Computed values

crystal, symmetry, system, functional, remark, result
monoclinic Cd₆SeTe₅, P2/m, -, PBEsol, -, formation enthalpy -0.28 eV/atom
chalcopyrite CuTlSe₂, -, -0.75% biaxial strain in the (110) plane, PBEsol, -, computed energy band gap 0.00 eV
tetragonal InAlSb₂, P4̄m2, at 8 GPa, HSE06@PBE, -, computed Eg^dir 1.706 eV
rhombohedral Fe₃Al₃Se₄O₄, R3m, on the lattice of Fe3Al3S4O4, PBEsol, -, net spin moment 0.58 μ_B/atom
cubic Laves phase ScAl₂, -, at 2.5 GPa, PET-OMAD-S (machine-learned potential), -, minimum optical phonon frequency ω_min at the Γ point (imaginary modes negative) 140.9 cm^-1
monoclinic TiMo₃N₄, P2/m, -, PBE, -, V/N 10.0 Å3/atom
Ag3Cu3Sn2, Amm2, "+2% biaxial strain in the (010) plane, other dimensions held", PET-OMat-S (machine-learned potential), -, "strain-induced change in total energy 7.570 meV/atom; average in-plane normal stress (+ tensile, − compressive) 3.298 GPa"
trigonal SiSSe, P3m1, +0.75% shear strain between [1-100] and [0001], LDA, -, mean electronic dielectric constant ε∞ 8.989; zero-frequency electronic refractive index (directional average) 2.998
monoclinic Cd₂SnZnO₄, Pm, -, r²SCAN+D3(BJ), -, shortest center-to-vertex distance in the Zn coordination polyhedron 1.926 Å; distance from zinc to the furthest atom in its first coordination sphere 2.024 Å
orthorhombic TaW₃Se₈, Imm2, -, r²SCAN+rVV10, doubtful, density of states within about 0.4 eV of the Fermi energy 0.230 states/eV per atom
orthorhombic WSbBi, Pmn2₁, -, PET-OMAD-S (machine-learned potential), doubtful: it relaxed to a cell whose proportions differ from the given one's by over 8%, bulk elastic modulus 104 GPa
monoclinic Sc₃In₃AlN₇, Cm, "+3% biaxial strain in the (001) plane, other dimensions held", PBE, -, electron effective mass 0.16 mₑ
trigonal Hg₄Se₃Te, P3m1, -, LDA, -, Hill shear modulus 13.90 GPa; E_VRH 38.36 GPa; C11 72.35 GPa; C12 47.31 GPa; C13 38.28 GPa; C33 85.98 GPa
trigonal AlLuO₃, P3m1, -, AM05, -, computed energy band gap 2.68 eV
Sr2PtSeO6, I4/m, -, HSE06@PBE, -, computed energy band gap 0.86 eV
tetragonal Ni₄MnFe₃, I4/mmm, -, PBE, -, ρ_calc 8.238 g/cm3; mean NN distance 2.528 Å; lattice constant a 5.101 Å; unit-cell edge length c 7.084 Å; mean bond length between the Fe site and its 12 nearest neighbours 2.535 Å
In2Ga3AlN6, Pm, -, PBE, -, computed Eg^dir 0.598 eV
orthorhombic Cd₃SeTe₂, Imm2, +0.75% biaxial strain in the (010) plane, bond-order (force field), -, "strain-induced change in total energy 0.827 meV/atom; average in-plane normal stress (+ tensile, − compressive) 0.543 GPa"
RbCdCl3, P63mc, on the lattice of RbCdBr3, r2SCAN, "doubtful: the cells may differ in a second way, such as a distortion that only some of them made, so their differences needn't come from the stated change", mean NN distance 2.819 Å
trigonal Ge₂SbAlS₅, P3m1, at 1 GPa, HSEsol, -, computed Eg^dir 0.908 eV
monoclinic Ti₈CN₃, P2/m, -, r2SCAN, -, shortest center-to-vertex distance in the C coordination polyhedron 2.098 Å; distance from carbon to the furthest atom in its first coordination sphere 2.100 Å
tetragonal IrPtNiAl₃, P4mm, -, PBEsol, -, formation enthalpy -0.83 eV/atom
hexagonal KSrCO₃F, P6̄m2, +2% biaxial strain in the (0001) plane, PBEsol, doubtful, direction-averaged hole mass mh (harmonic mean) 1.855 mₑ
tetragonal Hf₂SnSiO₈, I4̄m2, -1.2% uniaxial strain along [110], PET-OMAD-S (machine-learned potential), -, V/N 11.8 Å3/atom
monoclinic SnSiO₄, P2₁, +2.4% uniaxial strain along [100], r2SCAN, -, electron effective mass 0.54 mₑ
Ba4Sb2O, I4/mmm, on the lattice of Sr4Sb2O, PBE, -, mean NN distance 2.864 Å; average distance from the Ba site to its first coordination shell 2.661 Å
hexagonal WMoS₂Te₂, P6̄m2, -, PBE+D3(BJ), -, lattice constant a 3.316 Å; unit-cell edge length c 12.87 Å; ρ_calc 8.117 g/cm3; mean NN distance 2.571 Å
monoclinic In₆Se₇, P2₁/m, at 3 GPa, PBEsol, -, distance from selenium to the furthest atom in its first coordination sphere 3.021 Å; relative volume change -5.925 %
tetragonal Ba₂ZrPbO₆, P4/mmm, -, SevenNet-0 (machine-learned potential), -, formation enthalpy -2.50 eV/atom
tetragonal MnFePtNi₅, P4/mmm, -0.5% biaxial strain in the (100) plane, PBEsol, -, unit-cell edge length c 7.077 Å; ρ_calc 10.89 g/cm3; mean NN distance 2.496 Å; shortest center-to-vertex distance in the Ni coordination polyhedron 2.479 Å; distance from nickel to the furthest atom in its first coordination sphere 2.565 Å; perpendicular strain ε⊥ along the (100) normal 0.565 %
monoclinic GeCN₂O, P2₁, +0.75% shear strain between [100] and [010], PBEsol, -, mean NN distance 1.511 Å; shortest center-to-vertex distance in the N coordination polyhedron 1.443 Å; distance from nitrogen to the furthest atom in its first coordination sphere 1.474 Å
SnGe3Se4, Pm, -, PBE, -, electron effective mass 0.22 mₑ